* free-standing monolayer 2H-WTe2: r2SCAN+rVV10 with spin–orbit coupling computed energy gap 0.86 eV
* the reaction CHCHCHCCHC* → CCHCHCCHC* + H* on Rh(111): optB88-vdW//rev-vdW-DF2 (remark: the same calculation in rev-vdW-DF2 missed its lab check) Ea from the adsorbed reactant 0.39 eV
* polar dissociation of an isolated PbI3 molecule by electron impact to isomerized PbI2⁺ and I⁻: PBE0-D3(BJ)//ωB97X-D3(BJ) (remark: not checked against measurements) 0 K thermochemical limit for the reaction 6.27 eV
* gas-phase reaction HfCpCl3 + Si(OH)2(OSiH3)2 → Hf(OSi(OH)(OSiH3)2)CpCl2 + HCl, second reactant: a molecular model of a geminal silanol; surface modeled: silica: PBE0-D3(BJ)//ωB97X-D3(BJ) (remark: not checked against measurements; the saddle lies below the separated products) activation enthalpy at 298 K relative to the separated reactants on the singlet surface -8.5 kJ/mol
* the reaction TiBr4(g) + 7/3 [AlI3]2(g) + 7/2 H2(g) → TiAl(s) + 1/6 AlBr3(g) + 7/2 AlBrI2(g) + 7 HI(g): rev-vdW-DF2 (remark: this method missed its lab check, putting depositions too far uphill) ZPE-uncorrected reaction energy (electronic energies only) 8.76 eV, free energy of reaction, ΔGr, at 200 °C and a partial pressure of 1 bar for each gas 5.42 eV, free energy of reaction, ΔGr, at 300 °C and a partial pressure of 1 bar for each gas 4.80 eV, free energy of reaction, ΔGr, at 400 °C and a partial pressure of 1 bar for each gas 4.19 eV
* rearranged OH-bearing amorphous Al2O3 slab with 3.6 Cl atoms per nm² in place of OH, A = 1.11 nm² per surface cell: r2SCAN+rVV10 (remark: a rebuilt layer, which a real surface needn't reach; from a provisional projection; one patch of a glass that a learned potential made) mean ICOHP for Cl-Al pairs where the added Cl binds to 1 Al -7.27 eV, mean Cl-Al bond order (ICOBI) for added Cl bonded to 1 Al 0.83
* amorphous In-Ga-Zn oxide (In:Ga:Zn = 2:2:1), In atom (bonded to 5 O at 2.06 to 2.40 Å), defect-free, quenched sample 3: LAK on r2SCAN geometries (remark: such values missed their lab check, which had only other elements; a learned potential made the glass) QCC C_Q for In-115 -295 MHz
* polar Pca2₁ phase of Hf0.5Zr0.5O2 with 12.5 cat.% Gd and compensating vacancies on 3.12% of O sites, film orientation (001), +2% biaxial strain, Hf14Zr14Gd4O62 simulation cell, one quasi-random structure: PBEsol (remark: not checked against measurements) average clamped static dielectric constant 27.4, κ along the surface normal of the film (static, fixed strain) 29.6, tr(ε∞)/3 5.15, static dielectric tensor component ε11 at fixed strain, with 1 along the long axis a 22.9, b-axis static k value at fixed strain 29.8, clamped static relative permittivity along the polar axis c 29.6